crystal, case, theory, remark, initial-state Bader charge of Al (no core hole) [e], Bader charge of Al with the core hole (hole charge included) [e], change in adsorbate Bader electron population from the ground state to the core-hole state (overestimates electron transfer)
(101) surface of α-cristobalite SiO₂ with a single-silanol density of 4.9 nm⁻², "Al atom (in C2H6AlO3; bonded to 2 C, and to 2 O of the surface) of the adsorbed product of the step O-AlMe2* + O3 → O-AlMe(CH2-OOOH)* (earlier: AlMe3 monomer binds at O-H and loses Me as CH4), adsorbed at an areal density of 0.61/nm²", r²SCAN on r²SCAN+rVV10 geometries, the product may have lower forms, 2.37, 2.57, 0.24
"bare, unpassivated amorphous Al₂O₃", "Al atom (in C2H6Al; bonded to 2 C, and to 2 O of the surface) of reacted AlMe3 (split into C2H6Al (on Al and O) and CH3 (on Al)), adsorbed at an areal density of 0.90/nm²", r²SCAN on r²SCAN+rVV10 geometries, "one small patch, and a learned potential made the glass; other products may be lower", 2.37, 2.56, 0.28